r2SCAN+rVV10 predicts that the reaction SnH3* + H* → SnH2* + H2(g) (elimination from an adsorbed fragment; the group's H leaves with the other site's H) at the two atoms of one dimer (Ge-SnH3 and Ge-H) on 2×1-reconstructed Ge(001), otherwise H-terminated (lateral cell area of 2.56 nm²) (remark: not checked against measurements; the path's product lies well above the lowest) has a reverse barrier from the adsorbed products of 0.09 eV.

harmonic transition-state theory on optB88-vdW//rev-vdW-DF2 gives the reaction Ti(N(CH3)2)3(Cp)* → Ti(N(CH3)2)2(Cp)* + N(CH3)2* on Si-terminated C54-TiSi2(111) precovered with 13.2 H per nm² (1.82 nm² cell) (remark: the same calculation in rev-vdW-DF2 missed its lab check on clean surfaces' barriers; the surface itself rearranges; the layer rearranges into a lower form than its reference; counts from the reactant's rearranged layer; the top may be too high, as its layer is in a higher form than the reactant's; the search may have missed a lower arrangement of the layer; may include a further rebuilding of the surface; may be too fast, as any rise to the separated fragments isn't counted) a base-10 logarithm of the forward reaction rate constant in s⁻¹ at 200 °C of -3.5, a base-10 logarithm of the forward reaction rate constant in s⁻¹ at 300 °C of -0.9 and a base-10 logarithm of the forward reaction rate constant in s⁻¹ at 400 °C of 0.9.

rev-vdW-DF2//r2SCAN+rVV10 gives the reaction O(surface) + H2S(g) → S(surface) + H2O(g) on rearranged form of bare monoclinic ZrO2(001), after replacing 5.6 O per nm² by S (A = 1.07 nm² per surface cell) (remark: not checked against measurements; a rebuilt layer, which a real surface needn't reach) an average reaction energy from zero to this coverage of -0.02 eV and an average reaction energy from 2.8 per nm² to this coverage of 0.15 eV.

DFT (r2SCAN) predicts that the vacancy–Si complex (VP–SiGa) in 3C-GaP (charge 0, atom: Si with 3 P at 2.32 to 2.35 Å, part of the defect) (remark: the vacancy's electrons may be shared out unevenly) has a net Bader charge on Si in the ground state of 1.02 e.

r2SCAN+rVV10 gives a free-standing (100) slab of polar orthorhombic (Pca21) ZrO2 with 6 cation layers (polar axis [001], bare (1×2) slab, 2 In on Zr sites and 1 oxygen vacancy per 51 Å², dopants in the topmost cation layer) (remark: not checked against measurements; the doped film is only metastable) a dopant solution energy per In atom, bixbyite In2O3 consumed and monoclinic ZrO2 released of 0.275 eV per In and a dopant-induced shift in the vacuum-level step ΔE_vac (dopant side minus far side) of -0.02 eV.

HSE06 on r2SCAN geometries gives a Zn atom (bonded to 4 O at 1.93 to 2.06 Å) in amorphous In-Zn oxide (In:Zn = 1:5) (defect-free, quenched sample 5) (remark: such values missed their lab check; a learned potential made the glass) a ⁶⁷Zn quadrupole coupling constant (C_Q) of -19.3 MHz.

one-shot HSE06 on r2SCAN+rVV10 orbitals and geometries predicts that an isolated slab with 4 metal-atom layers built from bulk non-polar Pbcn Hf0.5Zr0.5O2 in the (001) orientation (Miller indices referred to a 5.0 × 5.7 × 5.2 Å cell, alternating Hf and Zr planes, clean surface) (remark: not checked against measurements; it may have no barrier to the lower form; only metastable) has a γ_surf (mean of both faces) of 1.6 J/m2 and an energy above the bulk monoclinic (P21/c) polymorph of 773.9 meV per cation.

ωB97M-V//ωB97X-D3(BJ) predicts that the gas-phase protolysis Cu(P(CH3)3)(acac) + HCl → Cu(P(CH3)3)Cl + Hacac (Hacac: acetylacetone (enol), acac: acetylacetonate) (remark: this method missed its lab check on activation energies) has an enthalpy of the singlet transition state relative to the separated reactants at 298 K of -36.5 kJ/mol.

r2SCAN+rVV10 gives a neutral Ga atom on In's site in clean InSb (110) (lateral cell area of 1.80 nm²) an average Ga-host bond distance d_avg (surface atomic layer) of 2.64 Å, a mean distance from Ga in the second atomic layer to its bonded host neighbours of 2.68 Å, a mean Ga–host bond length d_avg at a site in the third atomic layer of 2.68 Å, a mean host–Ga bond length, layer 4 of 2.68 Å and an average bond length between a Ga atom in the sixth atomic layer and its host neighbors of 2.68 Å.

CCSD(T)//ωB97X-D3(BJ) predicts that AlH(CH3)(NH2) + NH3 → AlH(NH2)2 + CH4 (gas-phase protonolysis) has a reaction enthalpy ΔHr (298 K) of -92.2 kJ/mol.

DFT (r2SCAN) gives an O atom (bonded to 1 In and 2 Ga; to 2 In and 1 Ga without the defect; 3.62 Å from the defect) at an O vacancy with one H 2.2 Å away (charge -1; as H on metal; the missing O was bonded to 2 In and 1 Zn; the metals nearest to the vacant site are In at 1.6 Å, Zn at 1.7 Å, In at 2.4 Å, Ga at 3.3 Å and In at 3.5 Å) in amorphous mixed oxide of indium, gallium and zinc in the atomic proportions 3:1:1 (remark: not checked against measurements; a learned potential made the glass; it may ionize in a larger cell; metals trap two of the electrons, and in HSE06 such forms are almost never as stable as charge +1; without the cell's charged background, about 0.2 eV higher per unit of positive charge; with the core hole its sign may differ) an initial-state O 1s core-level binding energy shift relative to the O average in the defect-free film of 0.22 eV and an initial-state chemical shift of the O 1s XPS binding energy from the same atom's defect-free value of -0.06 eV.

r2SCAN+rVV10 gives a wurtzite Al0.86Sc0.14N(0001) film sandwiched between two Ir(111) electrodes under short-circuit boundary conditions (abrupt-interface single-domain slab with 8 cation planes, minority cations forming ordered zigzag chains, film lattice imposed in plane on fcc Ir, polarization directed toward higher plane numbers) (remark: not checked against measurements) an average cation charge from Bader analysis in cation layer 1 of 2.32 e, an average cation charge from Bader analysis in cation layer 2 of 2.32 e, an average cation charge from Bader analysis in cation layer 3 of 2.32 e, an average cation charge from Bader analysis in cation layer 4 of 2.32 e, an average cation charge from Bader analysis in cation layer 5 of 2.32 e and an average cation charge from Bader analysis in cation layer 6 of 2.32 e.

harmonic transition-state theory on rev-vdW-DF2 gives the reaction SiH3N(CH3)2* → N(CH3)2* + SiH3* on Si-terminated MnP-type RhSi(011) (axes b < a < c) precovered with 7.6 Cl per nm² (lateral cell area: 1.58 nm²) (remark: this method missed its lab check on clean surfaces' barriers; the layer rearranges into a higher form than its reference, and a lower one may exist; may be too fast, as any rise to the separated fragments isn't counted) a base-10 logarithm of the forward reaction rate constant in s⁻¹ at 200 °C of 8.4, a base-10 logarithm of the forward reaction rate constant in s⁻¹ at 300 °C of 9.2 and a base-10 logarithm of the forward reaction rate constant in s⁻¹ at 400 °C of 9.7.

PBEsol ΔSCF on HSE06+D3(BJ) geometries predicts that an O atom (bonded to 3 Hf at 1.97 to 2.23 Å; 3.8 Å from the defect's centre; 4.2 Å into the amorphous HfO2 from the interface) at an O vacancy with added F (charge +1; 1.0 Å into the amorphous HfO2 from the interface) in a stack of a-HfO2/ML-MoS2 (remark: atoms' shifts narrowly missed their lab check; one small model of the interface) has an O 1s CLS vs. mean BE inside defect-free a-HfO2 of 0.35 eV, an O 1s ΔBE (initial-state part, ref. mean BE inside a-HfO2 without the defect) of 0.34 eV and a ΔBE(O 1s), final-state component, w.r.t. avg. BE inside defect-free a-HfO2 of 0.01 eV.

DD-PBE0 on HSE06 geometries gives the Ti–Sr complex (TiHf–SrHf) in monoclinic HfO2 (P2_1/c) (charge -1, spin 1/2, about C1 symmetry, nucleus: Hf with 7 O at 2.04 to 2.21 Å, 2.16 Å from the atom with the most spin) (remark: this charge is never the stable one; the isotropic part lacks core polarization) an A_iso(¹⁷⁷Hf) of -10.7 MHz and a ¹⁷⁷Hf anisotropic hyperfine parameter b (A∥ = a + 2b) of -0.56 MHz.

hybrid DFT (HSE06) predicts that the Mo interstitial (Mo_i) in 4H-SiC (P6_3mc) (4H polytype, charge +3, spin 3/2, about C3v symmetry, nucleus: C with 4 Si at 1.84 to 1.90 Å, 3.97 Å from the atom with the most spin, mean of 3 alike) (remark: the ground state is unsure) has a principal ¹³C hyperfine coupling constant of smallest magnitude of 3.73 MHz, an intermediate-magnitude principal value of the ¹³C hyperfine tensor of 3.80 MHz, a ¹³C hyperfine tensor eigenvalue with the largest absolute value of 6.45 MHz and a core contribution to A_iso(¹³C) of -0.70 MHz.